Relaxed structures from a DFT study of the aqueous equilibrium [Hf(C3H2O4)2(H2O)3] ⇌ [Hf(C3H2O4)2(OH)(H2O)2]⁻ + H⁺; ligand, in any protonation state: malonate

They can include metastable forms and fragments. Learned potentials proposed many of the starting structures.

A dissolved species (6 C, 9 H, 1 Hf and 11 O atoms, charge -1, singlet), relaxed in B3LYP-D4 in a continuum of water:
27
pbc="F F F"
Hf -0.279 -0.063 -0.69
O -1.604 -1.553 0.093
C -2.467 -1.644 1.054
O -3.071 -2.691 1.307
C -2.744 -0.385 1.86
C -1.508 0.421 2.231
O -0.626 0.613 1.306
O -1.39 0.888 3.369
H -3.324 -0.628 2.756
H -3.36 0.268 1.215
O 2.642 3.076 -0.043
C 2.089 1.974 0.062
O 0.972 1.699 -0.522
C 2.722 0.903 0.946
C 2.672 -0.532 0.442
O 1.551 -0.946 -0.057
O 3.663 -1.261 0.552
H 3.756 1.181 1.177
H 2.15 0.914 1.892
O 0.897 0.274 -2.705
O -0.42 -1.858 -2.118
O -1.732 1.008 -1.524
H 1.27 1.171 -2.722
H -0.835 -2.627 -1.691
H -1.791 1.809 -2.059
H 0.404 0.171 -3.535
H 0.363 -2.181 -2.596

A dissolved species (6 C, 7 H, 1 Hf and 10 O atoms, charge -1, singlet), relaxed in B3LYP-D4 in a continuum of water:
24
pbc="F F F"
Hf 0.201 -0.078 -1.068
O 0.507 -1.646 0.27
C 1.363 -1.922 1.212
O 1.4 -3.019 1.768
C 2.306 -0.807 1.647
C 2.923 0.046 0.544
O 2.145 0.411 -0.43
O 4.103 0.391 0.616
H 1.698 -0.117 2.261
H 3.095 -1.218 2.285
O -0.589 1.275 0.38
C -1.705 1.39 1.028
O -1.97 2.366 1.734
C -2.692 0.23 0.93
C -2.903 -0.359 -0.459
O -4.038 -0.645 -0.846
O -1.846 -0.57 -1.185
H -3.655 0.52 1.362
H -2.269 -0.583 1.548
O 0.627 -0.978 -2.77
O 0.146 1.825 -2.254
H 0.357 -1.125 -3.684
H 0.661 1.919 -3.073
H 0.137 2.693 -1.817

A dissolved species (6 C, 9 H, 1 Hf and 11 O atoms, charge -1, singlet), relaxed in B3LYP-D4 in a continuum of water:
27
pbc="F F F"
Hf -0.53 1.732 -0.891
O 2.178 -3.662 -0.903
C 2.497 -3.15 0.274
O 3.21 -3.762 1.052
C 1.929 -1.786 0.63
C 1.196 -1.005 -0.445
O 0.905 -1.559 -1.539
O 0.893 0.194 -0.166
H 1.22 -1.936 1.463
H 2.739 -1.166 1.042
O -1.965 0.291 -0.182
C -2.347 -0.119 0.981
O -3.227 -0.973 1.139
C -1.638 0.467 2.2
C -1.35 1.961 2.159
O -0.831 2.437 1.066
O -1.576 2.667 3.144
H -2.194 0.22 3.11
H -0.656 -0.038 2.251
O 1.074 2.885 -1.205
O -1.878 2.815 -1.876
O -0.345 0.439 -2.715
H 1.61 -2.988 -1.395
H 1.97 2.845 -0.845
H -1.817 3.38 -2.657
H 0.086 -0.431 -2.472
H -1.153 0.244 -3.217

A dissolved species (6 C, 9 H, 1 Hf and 11 O atoms, charge -1, singlet), relaxed in B3LYP-D4 in a continuum of water:
27
pbc="F F F"
Hf 0.822 -0.482 -0.758
O 0.387 -1.545 -2.521
C -0.641 -1.701 -3.299
O -0.553 -2.229 -4.411
C -1.996 -1.247 -2.774
C -2.043 0.114 -2.083
O -1.076 0.409 -1.281
O -3.005 0.866 -2.284
H -2.736 -1.28 -3.582
H -2.294 -1.987 -2.01
O 0.576 0.618 1.1
C -0.19 0.591 2.145
O -1.04 -0.284 2.351
C -0.035 1.735 3.13
C 1.294 2.469 3.205
O 2.103 2.398 2.158
O 1.597 3.135 4.18
H -0.314 1.402 4.138
H -0.784 2.495 2.836
O -0.59 -1.943 0.329
O 1.965 0.891 -1.532
O 2.216 -1.805 -0.133
H 2.565 1.585 -1.815
H 3.153 -1.7 -0.351
H -0.191 -2.783 0.607
H 1.708 1.765 1.494
H -0.898 -1.484 1.16

A dissolved species (6 C, 9 H, 1 Hf and 11 O atoms, charge -1, singlet), relaxed in B3LYP-D4 in a continuum of water:
27
pbc="F F F"
Hf 0.56 -0.494 0.26
O 0.864 0.824 1.962
C 0.377 1.95 2.358
O 0.607 2.419 3.482
C -0.473 2.754 1.378
C -1.461 1.981 0.514
O -1.054 0.867 -0.002
O -2.586 2.444 0.302
H 0.238 3.228 0.676
H -0.995 3.555 1.912
O -1.866 -3.6 -1.512
C -1.236 -2.54 -1.438
O -0.675 -2.137 -0.344
C -1.121 -1.632 -2.654
C 0.267 -1.054 -2.885
O 0.891 -0.583 -1.853
O 0.748 -1.025 -4.022
H -1.79 -0.773 -2.467
H -1.471 -2.152 -3.551
O 1.948 1.214 -0.409
O -0.622 -1.309 2.063
O 2.138 -1.582 0.783
H 2.564 1.593 0.239
H 2.45 1.045 -1.223
H -0.871 -2.247 2.018
H -0.25 -1.148 2.945
H 2.817 -1.596 1.468

A dissolved species (6 C, 7 H, 1 Hf and 10 O atoms, charge -1, singlet), relaxed in B3LYP-D4 in a continuum of water:
24
pbc="F F F"
Hf 0.863 -0.05 0.593
O 1.119 -1.933 -0.317
C 0.355 -2.836 -0.855
O 0.775 -3.949 -1.176
C -1.096 -2.459 -1.123
C -1.812 -1.679 -0.026
O -1.162 -0.703 0.526
O -2.975 -1.96 0.272
H -1.67 -3.356 -1.38
H -1.082 -1.798 -2.009
O 0.879 0.886 -1.266
C 0.44 2.008 -1.761
O 0.752 2.397 -2.886
C -0.53 2.815 -0.908
C -0.215 2.931 0.579
O 0.208 1.862 1.184
O -0.397 3.998 1.167
H -0.658 3.814 -1.339
H -1.501 2.29 -0.973
O 0.561 -0.744 2.709
O 2.776 0.097 1.062
H -0.33 -0.78 3.095
H 1.17 -0.465 3.413
H 3.53 -0.386 1.421

A dissolved species (6 C, 9 H, 1 Hf and 11 O atoms, charge -1, singlet), relaxed in B3LYP-D4 in a continuum of water:
27
pbc="F F F"
Hf 0.5 -0.461 0.314
O 0.751 0.952 1.951
C 0.274 2.111 2.254
O 0.437 2.632 3.366
C -0.479 2.884 1.174
C -1.435 2.094 0.29
O -1.029 0.944 -0.142
O -2.532 2.574 -0.016
H 0.293 3.294 0.499
H -1.008 3.73 1.627
O -1.687 -3.798 -1.334
C -1.13 -2.696 -1.318
O -0.691 -2.152 -0.228
C -0.965 -1.9 -2.604
C 0.408 -1.271 -2.792
O 0.936 -0.682 -1.767
O 0.965 -1.313 -3.893
H -1.686 -1.064 -2.549
H -1.22 -2.519 -3.47
O 2.008 1.146 -0.357
O -0.861 -1.078 2.064
O 2.012 -1.549 1.013
H 2.598 1.52 0.317
H 2.556 0.908 -1.123
H -1.145 -2.006 2.078
H -0.567 -0.848 2.961
H 2.697 -1.453 1.686

A dissolved species (6 C, 7 H, 1 Hf and 10 O atoms, charge -1, singlet), relaxed in B3LYP-D4 in a continuum of water:
24
pbc="F F F"
Hf 0.36 0.471 0.586
O -0.115 -1.555 0.532
C -1.117 -2.306 0.89
O -1.225 -3.476 0.526
C -2.145 -1.696 1.834
C -2.568 -0.256 1.57
O -1.637 0.586 1.237
O -3.744 0.078 1.716
H -1.675 -1.695 2.835
H -3.03 -2.34 1.88
O 2.172 0.095 -0.432
C 2.553 -0.022 -1.668
O 3.742 -0.057 -1.994
C 1.467 -0.159 -2.728
C 0.263 0.767 -2.593
O -0.233 0.923 -1.405
O -0.223 1.299 -3.594
H 1.906 -0.057 -3.726
H 1.072 -1.187 -2.632
O 0.433 2.717 0.628
O 1.288 0.55 2.331
H 0.45 3.199 1.471
H -0.094 3.243 0.004
H 2.1 0.88 2.733

A dissolved species with 12 outer waters (6 C, 33 H, 1 Hf and 23 O atoms, charge -1, singlet), relaxed in B3LYP-D4 in a continuum of water:
63
pbc="F F F"
Hf 0.213 0.476 0.139
O 1.115 1.809 1.594
C 0.771 2.928 2.121
O 0.994 3.196 3.315
C 0.105 3.958 1.223
C -1.016 3.453 0.325
O -0.994 2.237 -0.077
O -1.911 4.246 -0.024
H 0.888 4.335 0.54
H -0.254 4.808 1.815
O -2.917 -2.261 -0.77
C -2.204 -1.281 -1.028
O -1.594 -0.616 -0.112
C -2.016 -0.801 -2.453
C -0.561 -0.57 -2.825
O 0.22 -0.044 -1.955
O -0.171 -0.892 -3.964
H -2.517 0.181 -2.53
H -2.484 -1.487 -3.167
O 1.843 1.64 -0.912
O -0.722 0.045 2.159
O 1.536 -0.993 0.59
H 2.394 2.142 -0.292
H 2.472 1.149 -1.538
H -1.177 -0.833 2.231
H -0.184 0.187 2.977
H 2.032 -0.985 1.444
O 1.199 -3.347 -3.064
H 0.809 -2.597 -3.548
H 1.855 -2.931 -2.455
O -0.696 -4.332 -1.315
H -1.491 -3.774 -1.345
H -0.075 -3.952 -1.986
O -1.883 -2.458 2.172
H -1.055 -2.904 1.841
H -2.42 -2.363 1.363
O 0.889 0.611 4.304
H 1.016 1.573 4.113
H 0.609 0.549 5.229
O -3.152 -3.81 4.213
H -2.696 -3.321 3.487
H -3.095 -3.221 4.979
O 2.973 -2.126 -1.339
H 2.457 -1.741 -0.573
H 3.667 -2.676 -0.947
O 0.378 -3.475 1.091
H 0.792 -2.609 0.866
H 0.03 -3.817 0.232
O 3.495 0.34 -2.463
H 3.08 0.28 -3.36
H 3.424 -0.574 -2.098
O -3.715 3.071 -1.8
H -4.382 3.748 -1.985
H -3.091 3.502 -1.17
O 2.192 0.146 -4.865
H 1.346 -0.259 -4.549
H 2.581 -0.512 -5.462
O 2.811 -0.926 3.03
H 2.845 -1.805 3.438
H 2.167 -0.417 3.574
O -2.002 6.891 0.777
H -2.757 7.261 0.296
H -1.964 5.948 0.494

A dissolved species with 12 outer waters (6 C, 33 H, 1 Hf and 23 O atoms, charge -1, singlet), relaxed in B3LYP-D4 in a continuum of water:
63
pbc="F F F"
Hf -0.091 0.141 -0.124
O 0.239 1.506 1.519
C -0.279 2.585 1.948
O -0.066 2.983 3.119
C -1.131 3.419 1.011
C -2.066 2.677 0.058
O -1.69 1.528 -0.397
O -3.128 3.213 -0.276
H -0.421 3.97 0.368
H -1.702 4.164 1.577
O -2.691 -2.756 -2.041
C -1.924 -1.776 -1.949
O -1.526 -1.33 -0.817
C -1.481 -1.063 -3.213
C -0.033 -0.61 -3.23
O 0.541 -0.365 -2.112
O 0.556 -0.45 -4.316
H -2.089 -0.143 -3.285
H -1.699 -1.669 -4.099
O 1.188 1.821 -0.896
O -1.177 -0.682 1.668
O 1.518 -0.913 0.55
H 1.922 2.136 -0.293
H 1.578 1.738 -1.805
H -1.229 -1.686 1.74
H -0.897 -0.346 2.552
H 1.742 -0.868 1.507
O -3.36 -4.028 0.285
H -3.416 -4.971 0.069
H -3.134 -3.58 -0.57
O 3.98 -0.105 -0.296
H 4.62 -0.643 0.193
H 3.091 -0.461 -0.036
O 3.306 2.433 0.603
H 3.702 1.561 0.368
H 3.11 2.373 1.568
O -0.318 0.276 4.134
H -0.779 0.125 4.973
H -0.229 1.247 4.037
O 1.048 -3.574 0.24
H 1.29 -2.614 0.32
H 1.795 -4.058 0.62
O -0.656 -1.081 -6.725
H 0.005 -0.863 -7.398
H -0.224 -0.853 -5.869
O 2.293 1.647 -3.403
H 1.786 0.924 -3.834
H 2.137 2.429 -3.954
O -3.573 -3.771 -4.459
H -3.259 -3.405 -3.599
H -4.143 -4.514 -4.215
O 2.727 2.18 3.333
H 2.649 1.202 3.359
H 1.799 2.485 3.388
O 2.14 -0.588 3.256
H 1.272 -0.421 3.694
H 2.577 -1.273 3.783
O -1.201 -3.317 1.838
H -1.968 -3.628 1.298
H -0.404 -3.519 1.292
O -1.137 5.304 4.147
H -0.736 5.384 5.025
H -0.754 4.476 3.771

A dissolved species with 12 outer waters (6 C, 31 H, 1 Hf and 22 O atoms, charge -1, singlet), relaxed in B3LYP-D4 in a continuum of water:
60
pbc="F F F"
Hf -0.262 -0.389 -0.588
O -0.392 -2.226 0.413
C 0.245 -2.84 1.356
O -0.06 -3.978 1.726
C 1.369 -2.093 2.058
C 2.23 -1.164 1.22
O 1.645 -0.433 0.319
O 3.443 -1.08 1.434
H 0.877 -1.447 2.809
H 2.003 -2.803 2.599
O -0.923 0.817 1.075
C -2.101 1.176 1.479
O -2.324 2.268 2.017
C -3.225 0.165 1.331
C -3.332 -0.592 0.017
O -4.351 -1.257 -0.212
O -2.343 -0.547 -0.814
H -4.193 0.633 1.552
H -3.058 -0.606 2.106
O 0.176 -1.129 -2.404
O 0.062 1.552 -1.487
H 0.572 -0.591 -3.114
H 0.526 1.545 -2.375
H 0.325 2.393 -0.993
O 1.255 1.623 2.778
H 2.061 1.639 2.239
H 0.569 1.275 2.171
O 3.108 1.983 -0.13
H 2.388 2.652 -0.147
H 2.643 1.133 0.016
O 0.799 5.957 -1.796
H 1.628 6.118 -2.274
H 0.128 5.884 -2.494
O -3.442 -3.657 -1.505
H -3.786 -2.798 -1.185
H -2.721 -3.431 -2.14
O -2.639 -4.784 0.885
H -1.731 -4.491 1.12
H -2.818 -4.409 -0.011
O 1.365 1.185 -3.749
H 2.305 1.367 -3.479
H 1.196 1.734 -4.528
O -1.403 -3.152 -3.304
H -0.825 -2.401 -3.011
H -1.77 -2.867 -4.155
O 4.754 -2.635 3.325
H 4.287 -2.083 2.656
H 5.689 -2.402 3.225
O -0.166 3.987 2.234
H 0.468 3.333 2.599
H -0.988 3.445 2.149
O 0.903 3.68 -0.252
H 0.864 4.505 -0.791
H 0.483 3.877 0.625
O -4.648 -3.177 1.988
H -4.694 -2.482 1.306
H -3.918 -3.76 1.674
O 3.833 1.6 -2.734
H 3.613 1.786 -1.783
H 4.299 2.391 -3.047

A dissolved species with 12 outer waters (6 C, 31 H, 1 Hf and 22 O atoms, charge -1, singlet), relaxed in B3LYP-D4 in a continuum of water:
60
pbc="F F F"
Hf -0.076 -0.119 -0.33
O 0.219 -1.606 1.118
C 1.075 -1.827 2.063
O 1.1 -2.887 2.698
C 2.048 -0.71 2.41
C 2.679 0.031 1.24
O 1.919 0.33 0.233
O 3.868 0.358 1.281
H 1.46 0.043 2.966
H 2.828 -1.091 3.076
O -0.779 1.253 1.177
C -1.848 1.365 1.875
O -2.046 2.329 2.639
C -2.884 0.256 1.771
C -3.184 -0.192 0.347
O -4.354 -0.277 -0.037
O -2.172 -0.49 -0.409
H -3.81 0.549 2.273
H -2.457 -0.616 2.298
O 0.288 -1.276 -1.908
O -0.064 1.65 -1.553
H 0.055 -1.15 -2.852
H 0.412 1.615 -2.448
H 0.02 2.582 -1.174
O -2.802 -1.142 -3.154
H -3.689 -0.72 -3.193
H -2.528 -0.993 -2.225
O 0.157 4.088 -0.623
H 1.056 4.416 -0.784
H 0.017 4.183 0.356
O 2.762 -2.327 -2.037
H 1.814 -2.024 -1.992
H 2.796 -2.987 -2.745
O -0.253 4.339 2.059
H -0.896 3.635 2.323
H -0.688 5.176 2.283
O 1.216 1.376 -3.8
H 2.02 0.971 -3.39
H 0.693 0.629 -4.164
O -4.301 2.556 4.235
H -3.501 2.474 3.666
H -4.157 3.366 4.745
O -5.252 0.075 -2.642
H -6.035 -0.48 -2.772
H -4.984 -0.077 -1.706
O -0.529 -0.701 -4.521
H -1.445 -0.813 -4.154
H -0.418 -1.397 -5.185
O 3.34 0.401 -2.318
H 3.3 -0.58 -2.358
H 2.948 0.588 -1.442
O 3.694 -3.195 0.423
H 3.321 -2.913 -0.445
H 2.953 -3.609 0.888
O -0.847 -4.718 1.926
H -0.74 -5.472 2.525
H -0.154 -4.076 2.207
O 5.527 -0.26 3.419
H 6.379 0.134 3.18
H 4.934 -0.046 2.662
